Simulation summary

| compound | space group | functional | density [g/cm³] | mean distance to the nearest neighbour [Å] | lattice constant a [Å] | lattice constant b [Å] | lattice constant c [Å] | mean distance from the Cu site to its 8 nearest neighbours [Å] |
|---|---|---|---|---|---|---|---|---|
| PtCu5Al6 | Cmmm, orthorhombic | r²SCAN | 7.104 | 2.546 | 4.212 | 12.59 | 5.947 | 2.570 |